According to MACE-MPA-0+D3(BJ) (machine-learned potential), SiH3Br (Cmc21) (at 4 GPa) (remark: without LO-TO splitting) has a highest optical phonon frequency at Γ of 2219 cm⁻¹. At the r²SCAN level, Ti2TaN3 (No. 139) shows a B0 of 311 GPa. According to GGA-PBEsol, MnP-type vanadium monosulfide (ε_biax = +0.5% in the (001) plane) has an average DOS within approximately ±0.2 eV of the Fermi level of 0.903 states/eV per atom, a total energy per atom referenced to zero strain of 0.555 meV per atom and an average in-plane normal stress (+ tensile, − compressive) of 1.379 GPa. According to revTPSS, Sr2Cu3AgTe4 (No. 21) has a mh* (harmonic average over directions) of 0.473 m0. At the HSE level, Ga5As4Sb (Cm) shows a calculated minimum direct band gap of 0.925 eV and a mh* (harmonic average over directions) of 0.122 m0. According to DD-r2SCANH, H3BOF4 (P-1) has a calculated minimum direct band gap of 14.84 eV. At the GGA-PBEsol level, RbKZnO2 (No. 107) (remark: without LO-TO splitting) shows a highest optical phonon frequency at Γ of 763 cm⁻¹. At the HSE06+D3 level, 1T-tin(IV) selenide shows a cell parameter a of 3.814 Å, a lattice constant c of 6.352 Å, a calculated density of 5.742 g/cm3, a mean nearest-neighbour (NN) spacing of 2.699 Å, a minimum first-shell distance around Se of 2.699 Å and a longest Se–neighbour distance in the first coordination sphere of 2.699 Å. In the lab, it shows a = 3.799 Å (CdI2 type (C6)) and a density of 6.01 g/cm³ (trigonal). At the GGA-PBEsol level, CaMgSe2 (No. 166) shows a B0 of 58 GPa. At the r²SCAN level, Sr8CoIrAu2 (No. 139) (remark: doubtful: the cell isn't fully relaxed) shows a magnetic moment per atom of 0.09 μ_B/atom. According to GGA-PBEsol, MgSc2GeO6 (No. 148) has a mh* (harmonic average over directions) of 2.817 m0, a G_VRH of 82.86 GPa, an aggregate Young's modulus Y (VRH) of 208.3 GPa, a C11 of 301.7 GPa and a C12 of 121.2 GPa. According to r²SCAN, NiPtAl2 (No. 123) (remark: without LO-TO splitting) has a highest optical phonon frequency at Γ of 344 cm⁻¹.